First-principles data

Compound & Symmetry & Method & Result \\
\hline
C10H5N3O2 & Pna21 & r2SCAN+rVV10 & energy above the hull (EAH) 488 meV/atom; cohesive energy of the solid 5.33 eV per atom; density 1.59 g/cm3 \\
ZrCrPt₁₄ & #123 & r²SCAN & zirconium 4d occupation number per atom 2.9; mean energy of the filled zirconium 4d states measured from the Fermi level -3.82 eV; chromium 3d occupation number per atom 4.8; mean energy of the filled chromium 3d states measured from the Fermi level -2.14 eV; platinum 5d occupation number per atom 8.9; mean energy of the filled platinum 5d states measured from the Fermi level -3.41 eV \\
K4HfSe4 & P42/nmc & HSE & computed smallest direct band-gap energy Eg,dir 3.69 eV; computed electronic band gap Eg with SOC included 3.66 eV; computed direct band gap with SOC 3.66 eV \\
C12H14Br2N2PdS & P-1 & HSE & computed bandgap energy 3.64 eV \\
SrCaGaSn & #38 & r²SCAN & unscreened plasma frequency 2.33 eV; root-mean-square Fermi velocity 4.79 ×10⁵ m/s; λ × ρ0 44.3 ×10⁻¹⁶ Ω m²; minimum plasma frequency 1.04 eV; max. plasma freq. 3.59 eV; ρλ along the most favorable axis 19.0 ×10⁻¹⁶ Ω m² \\
RbCrP₂Se₃S₄ & #5 & r2SCAN+rVV10 shifted to the HSE06 gap & n∞ 2.36; electronic dielectric constant 5.56; refractive index at 589 nm 2.52; Δn (long-wavelength limit) 0.218; birefringence value (Δn) at λ = 589 nm 0.298; V-number 9.5 \\
wurtzite AlP & P63mc & r²SCAN & effective mass of holes in the a–b plane 0.85 m₀; effective mass of holes in the c direction 1.3 m₀ \\
La3Pt4In7 & C2/m & r²SCAN & indium 5s occupation number per atom 1.1; mean energy of the filled indium 5s states measured from the Fermi level -5.84 eV; indium 5p occupation number per atom 2.0; mean energy of the filled indium 5p states measured from the Fermi level -3.05 eV \\
C₅NCl₅ & #7 & r2SCAN+rVV10 & electric field gradient (EFG) Vzz at nitrogen nuclei -8.75 ×10²¹ V/m²; EFG asymmetry parameter η at the N site 0.07; absolute value of the nuclear quadrupole coupling constant of nitrogen 4.33 MHz; highest nuclear quadrupole resonance frequency of nitrogen 3.32 MHz \\
CsKPdF6 & P3m1 & r²SCAN & effective mass of holes in the a–b plane 21 m₀; effective mass of holes in the c direction 9.6 m₀ \\
Ti3WB4 & Pm & r²SCAN & mean imaginary part of the interband dielectric function from 800 to 2500 nm 27 \\
BaLa₂NiO₅ & #71 & r2SCAN+U & C44 40.3 GPa; C55 70.5 GPa; C66 30.8 GPa \\
Sr₂Rh₅Ga₄ & #69 & r²SCAN & spectral reflectance R(λ) at 450 nm 47 %; spectral reflectance R(λ) at 550 nm 51 %; spectral reflectance R(λ) at 633 nm 54 %; spectral reflectance R(λ) at 650 nm 55 % \\
Ir(SH)Se & P3m1 & r2SCAN+rVV10 & volume 16.4 Å³/atom \\
Sr2Ni4GaGe3 & P-4m2 & r²SCAN & volume 17.3 Å³/atom \\
Ba3Zn2Ge2 & C2/m & r²SCAN & ρλ figure of merit along the worst transport axis 61.9 ×10⁻¹⁶ Ω m² \\
CrV₃S₆ & #1 & r²SCAN & computed bandgap energy 0.00 eV \\
Sr₃SnSe₄ & #123 & r2SCAN+rVV10 & electric field gradient (EFG) Vzz at tin nuclei 1.21 ×10²¹ V/m²; EFG asymmetry parameter η at the Sn site 0.00 \\
YNiZn₂ & #63 & r²SCAN & spectral reflectance R(λ) at 450 nm 59 %; spectral reflectance R(λ) at 550 nm 53 %; spectral reflectance R(λ) at 633 nm 51 %; spectral reflectance R(λ) at 650 nm 51 % \\
NaAtO₂F₂ & #63 & r²SCAN & volume 15.6 Å³/atom \\
Cu₂ZnSi & #160 & r²SCAN & position of the reflectivity dip 450 nm; dip reflectivity R_dip 61 % \\
ScNiSn & #62 & r²SCAN & ρλ figure of merit along the worst transport axis 28.1 ×10⁻¹⁶ Ω m² \\
AgCr₂PaO₈ & #119 & r²SCAN & shortest Cr–O bond length 1.65 Å; shortest Pa–O bond length 2.16 Å; shortest Ag–O bond length 2.32 Å \\
Y₃Ru₂Zn₉ & #71 & r²SCAN & width of the hyperbolic frequency range 0.00 eV; mean imaginary part of the interband dielectric function from 800 to 2500 nm 47 \\